Computed values

We ran r2SCAN meta-GGA on Sr₂GaGeN [P2₁/m] and found that its distance between the nearest gallium and nitrogen atoms is 1.88 angstrom, its distance between the nearest gallium and germanium atoms is 2.45 angstrom and its distance between the nearest strontium and nitrogen atoms is 2.51 angstrom.

When CuMg₂InSe₄ [Cm] is calculated with r²SCAN+rVV10, the distance between the nearest copper and selenium atoms is 2.43 angstrom, the distance between the nearest magnesium and selenium atoms is 2.51 angstrom and the distance between the nearest indium and selenium atoms is 2.57 angstrom.